formula, symmetry, system, theory, remark, isotropic HFCC of ⁸⁹Y [MHz], Y-89 axial HFCC b (A∥ = a_iso + 2b) [MHz]
cubic Y2O3, Ia-3, "Al on Y's site next to a vacancy of O, charge -1, spin 1/2, on the Y site with 6 O at a mean 2.28 Å, about C1 symmetry, nucleus: Y with 5 O at 2.24 to 2.36 Å, with the most spin", DFT-HSE06, "hardly checked against measurements for such a metal; the orbital term is left out, and may be large; the isotropic part lacks core polarization", -17.4, -4.07
monoclinic hafnium oxide, -, "nearest-neighbor N(O)–Y(Hf) pair, charge +3, spin 1/2, on the O site with 3 Hf at a mean 2.08 Å, about C1 symmetry, nucleus: Y with 6 O at 2.11 to 2.30 Å and 1 N at 2.95 Å, part of the defect, 2.95 Å from the atom with the most spin", PBEsol on HSE06 geometries, the isotropic part lacks core polarization, 0.85, -0.12